Simulation summary

Calculations on BaSi₂ (barium disilicide) (P6/mmm, #191) with DFT (r2SCAN) yield a density of states within about 0.4 eV of the Fermi level of 0.505 states/eV per atom.

Calculations on Hf3PAs (Cmcm) with DFT (r2SCAN) yield a density of states within about 0.4 eV of the Fermi level of 0.467 states/eV per atom.

With rVV10, we obtain for a substitutional nitrogen impurity at the sulfur site (N(S)) (site 1 of 3) in MoS₃Se₇Ta₄ (Cm, #8) (1 in every 9 substituted) (remark: doubtful: the cell isn't fully relaxed) a density of states within about 0.4 eV of the Fermi level of 0.567 states/eV per atom.

Calculations on a substitutional sulfur impurity at the oxygen site (S(O)) in GaLa₃O (R3̄m, #166) (1 in every 7 substituted) with HSE12 yield a density of states within about 0.4 eV of the Fermi level of 0.470 states/eV per atom.

Calculations on CaAu5Ge2 (Immm) with r2SCAN+SOC yield a density of states within about 0.4 eV of the Fermi level of 0.316 states/eV per atom.

Calculations on 1T-tantalum disulfide (P3̄m1, #164) with r2SCAN-L yield a density of states within about 0.4 eV of the Fermi level of 0.475 states/eV per atom.

With BLYP, we obtain for Ag₉Au₃Sn₄ (P3m1, #156) a density of states within about 0.4 eV of the Fermi level of 0.352 states/eV per atom.

Calculations on a neutral In vacancy (next to 6 In and 6 Sn) in In7Sn2 (P-31m) (27-atom cell) with MS-PBEl yield a density of states within about 0.4 eV of the Fermi level of 0.475 states/eV per atom.

Calculations on Mg2HfPb (P4/mmm) with DFT (PBEsol) yield a density of states within about 0.4 eV of the Fermi level of 0.504 states/eV per atom.

Calculations on a neutral iridium vacancy (V(Ir)) in Al₄IrNiRh₂ (R3̄m, #166) (32-atom simulation cell) with DFT (LDA) yield a density of states within about 0.4 eV of the Fermi level of 0.423 states/eV per atom.

With DFT (PBEsol), we obtain for Mo₂Ta (P3̄m1, #164) a density of states within about 0.4 eV of the Fermi level of 0.552 states/eV per atom.

With DFT (PBEsol), we obtain for a neutral iron vacancy (V(Fe)) in CoFe₂Ge (P4/mmm, #123) (32-atom simulation cell) a density of states within about 0.4 eV of the Fermi level of 0.969 states/eV per atom, a spin polarisation near the Fermi level of -49.91 %, a net spin moment of the cell of 39.11 μB and a largest spin moment on one atom of 2.320 μB.

With r2SCAN-L, we obtain for a neutral nitrogen antisite on the gallium site (N(Ga)) (site 1 of 3) in Al₃As₅Ga₃N (Pm, #6) (24-atom simulation cell) a density of states within about 0.4 eV of the Fermi level of 0.084 states/eV per atom.

With DFT (PBEsol), we obtain for Pd substituting for Ge (next to 3 Co and 6 Ti) in TiCoGe (P31m) (1 in 9) (remark: doubtful: it relaxed to a cell whose proportions differ from the given one's by over 8%) a density of states within about 0.4 eV of the Fermi level of 0.834 states/eV per atom, a net spin moment of the cell of 0.000 μB and a largest spin moment on one atom of 0.000 μB.

With GAM, we obtain for LuNi2Al5 (Immm) a density of states within about 0.4 eV of the Fermi level of 0.338 states/eV per atom.

Calculations on a substitutional strontium impurity at the yttrium site (Sr(Y)) in CPRu₂Y (C2/c, #15) (1 in every 6 substituted) with r2SCAN+SOC yield a density of states within about 0.4 eV of the Fermi level of 0.374 states/eV per atom.

With SOGGA, we obtain for a substitutional tungsten impurity at the niobium site (W(Nb)) in HfMo₂N₄Nb (P3m1, #156) (1 in every 4 substituted) a density of states within about 0.4 eV of the Fermi level of 0.484 states/eV per atom.

With optPBE-vdW, we obtain for Hf4BN2 (Cmcm) (remark: doubtful: the average over energy may be far from the value at the Fermi level itself, and can even change the other way) a density of states within about 0.4 eV of the Fermi level of 0.377 states/eV per atom.

Calculations on a substitutional niobium impurity at the tantalum site (Nb(Ta)) (site 3 of 3) in C₇Ta₆V (R3̄m, #166) (4.17% Nb doping) with AM05 (remark: doubtful: the cells may differ in a second way, such as a distortion that only some of them made, so their differences needn't come from the stated change) yield a density of states within about 0.4 eV of the Fermi level of 0.350 states/eV per atom.

Calculations on a neutral silicon vacancy (V(Si)) (next to 3 Mo, 5 Si, 1 Ta and 1 W) in MoSi₁₀Ta₂W₂ (Fmm2, #42) (45-atom simulation cell) with hybrid DFT (HSE06) yield a density of states within about 0.4 eV of the Fermi level of 0.208 states/eV per atom.

Calculations on Au substituting for Ag (next to 2 Ag and 11 Co) in Co5NiAg2 (Cm) (1 in 6) with DFT (r2SCAN) yield a density of states within about 0.4 eV of the Fermi level of 0.865 states/eV per atom, a spin polarisation near the Fermi level of -69.42 %, a net spin moment of the cell of 29.95 μB and a largest spin moment on one atom of 1.946 μB.

With r2SCAN+SOC, we obtain for Ag₃Ba₂MgZn₄ (P4̄m2, #115) a density of states within about 0.4 eV of the Fermi level of 0.552 states/eV per atom.

Calculations on CdPd₈Te₆ (P1, #1) (distant dopant pair) with HSE12s yield a density of states within about 0.4 eV of the Fermi level of 0.371 states/eV per atom.

Calculations on a neutral Cu vacancy (site 1 of 2) in Cu4ZnAl3 (Pmma) (32-atom cell) with r2SCAN+D3(BJ)-ATM yield a density of states within about 0.4 eV of the Fermi level of 0.196 states/eV per atom.

Calculations on a neutral W vacancy (site 1 of 3) in W7Mo (R-3m) (32-atom cell) with hybrid DFT (HSE06) yield a density of states within about 0.4 eV of the Fermi level of 0.360 states/eV per atom.

With TM, we obtain for GeMgY (I4/mmm, #139) a density of states within about 0.4 eV of the Fermi level of 0.352 states/eV per atom.

Calculations on CsCu₄S₃ (P4/mmm, #123) with hybrid DFT (HSE06) yield a density of states within about 0.4 eV of the Fermi level of 0.354 states/eV per atom.

Calculations on Ge₂PdY₃Zn₃ (P31m, #157) with DFT (r2SCAN) yield a density of states within about 0.4 eV of the Fermi level of 0.357 states/eV per atom.

Calculations on a substitutional gold impurity at the zinc site (Au(Zn)) in C₂Nb₄PZn (P6̄m2, #187) (1 in every 4 substituted) with DFT (r2SCAN) yield a density of states within about 0.4 eV of the Fermi level of 0.313 states/eV per atom.

With DFT (LDA), we obtain for a substitutional potassium impurity at the molybdenum site (K(Mo)) (site 1 of 2) in MoN (molybdenum mononitride) (P6₃/mmc, #194) (1 in every 16 substituted) a density of states within about 0.4 eV of the Fermi level of 0.396 states/eV per atom.

With DFT (PBEsol), we obtain for a neutral H interstitial in Hf3Zr3NiSb2 (P31m) (27-atom cell) a density of states within about 0.4 eV of the Fermi level of 0.665 states/eV per atom.

Calculations on a substitutional silicon impurity at the nitrogen site (Si(N)) in GaInNSb (Pmn2₁, #31) (1 in every 8 substituted) with DFT (LDA) yield a density of states within about 0.4 eV of the Fermi level of 0.135 states/eV per atom.